## Zr4InSnC2 (space group P-6m2)
r2SCAN results
ħω_ph at 50% of cumulative ρ(77 K): 12 meV

## strontium cadmium arsenide (SrCd2As2) (space group P-3m1, No. 164)
r²SCAN+rVV10 results
average Sr vibrational frequency ωav: 110 cm^-1
average Cd vibrational frequency ωav: 96 cm^-1
average As vibrational frequency ωav: 149 cm^-1